First-principles data

HSE06+D3 predicts that AuCl$_3$ [P2$_1$/c] (pressure: 8 GPa) has a calculated E$_g$^dir of 2.401 eV. LDA predicts that Pd8SbP2 [C2/m] has a D(E) averaged from about 0.4 eV below to about 0.4 eV above E$_F$ of 0.397 states/eV per atom. PBEsol+DMFT gives CoPd$_2$Pt [Pmm2] a calculated band gap of 0.0 eV. vdW-DF-C09 gives O$_3$Ti$_2$ [Ia$\bar{3}$] a net spin moment of 0.3 μB/atom.